Calculated properties

With r2SCAN+rVV10 with HSE06 band edges, we obtain for a Nb (110)/orthorhombic CsPbBr$_3$ (010) stack (remark: this method failed a lab check: a barrier's change between two metals on one substrate) a p-type barrier height of 0.85 eV. With hybrid DFT (HSE06), we obtain for a film of CuAlSe$_2$ (110) on Ge (110) (remark: not checked against measurements) an E$_v$(CuAlSe$_2$) - E$_v$(Ge) of -1.22 eV and an E$_c$(CuAlSe$_2$) - E$_c$(Ge) of 0.37 eV. Calculations on AgMg(110) on C(111) (diamond structure) with r2SCAN+rVV10 (remark: this method failed its lab check) yield a work of separation of 1.02 J m⁻², a work of adhesion W$_{ad}$ (at most 2γ_metal) of 1.02 J m⁻² and an angle of contact of 94 degrees. With r2SCAN+rVV10, we obtain for LaInO$_3$ (100)/Bi$_2$MoO$_6$ (100) a work of separation of 1.53 J m⁻², a shortest distance across the interface of 2.06 Å and an interface dipole of -0.83 eV. With DFT (r2SCAN), we obtain for Rh/Cd$_2$SeTe (001) an interface energy E$_{int}$ of 0.80 J m⁻². Calculations on Pt2Te3 on Si(111) with r2SCAN with HSE06 band edges (remark: this method failed its lab check) yield an n-type barrier height of 0.80 eV and a p-type barrier height of 0.32 eV. With DFT (r2SCAN), we obtain for largely disordered Ru$_3$Lu on an amorphous HfO$_2$ substrate, interfacial oxygen 2 nm⁻² (remark: a learned potential made the glass; this method failed its lab check) an effective workfunction Φ$_{eff}$ of 3.991 eV. Calculations on an AuSn (0001)/GdNbO$_4$ (010) stack with r2SCAN+rVV10 with HSE06 band edges (remark: this method failed a lab check: a barrier's change between two metals on one substrate; 4f levels left out) yield an n-type barrier height of 1.07 eV and a p-type barrier height of 4.12 eV. Calculations on Fm-3m Co2MnGe(111) on Fm-3m Cs2SnCl6(111) with r2SCAN+rVV10 yield a shortest distance across the interface of 2.32 Å and an interface dipole of 0.51 eV. Calculations on the GaSb$_{0.8125}$As$_{0.1875}$–Mg$_{0.625}$Zn$_{0.375}$Se heterointerface (substrate: InP(110)) with HSE06 + spin-orbit coupling (remark: this method failed a lab check: barrier for electrons) yield an E$_c$(Mg0.625Zn0.375Se) - E$_c$(GaSb0.8125As0.1875) of 0.003 eV. With r2SCAN+rVV10 with HSE06 band edges, we obtain for an YGe (010)/Mg$_4$Nb$_2$O$_9$ (0001) stack (remark: this method failed a lab check: a barrier's change between two metals on one substrate) an n-type barrier height of 0.40 eV and a p-type barrier height of 4.85 eV. With hybrid DFT (HSE06), we obtain for Be in place of Ge or Si at the interface of Ge on Si(001) (1.69×10¹⁴ per cm²) an energy with respect to the main interfacial site when replacing Si in the silicon interior of 1.13 eV, a substitutional impurity energy in the second atomic plane of germanium, referenced to the principal interface site of 0.00 eV and an energy with respect to the main interfacial site when replacing Ge in the germanium interior of -0.25 eV. Calculations on Au (001) on ZrO$_2$ (001) (tetragonal zirconia structure) with r2SCAN+rVV10 yield a film–substrate separation of 2.24 Å. With r2SCAN+rVV10, we obtain for Cr$_3$Si (111)/CaGa$_4$O$_7$ (100) (remark: this method failed a lab check: work of separation) a work of separation of 2.75 J m⁻². Calculations on OsB2 on diamond(001) with r2SCAN with HSE06 band edges (remark: this method failed its lab check) yield an n-type barrier height of 4.57 eV and a p-type barrier height of 0.73 eV. Calculations on a film of Lu$_2$WO$_6$ (101) on TcP$_3$ (100) with r2SCAN+rVV10 with HSE06 band edges yield an E$_v$(Lu$_2$WO$_6$) - E$_v$(TcP$_3$) of -3.73 eV and an E$_c$(Lu$_2$WO$_6$) - E$_c$(TcP$_3$) of 0.06 eV.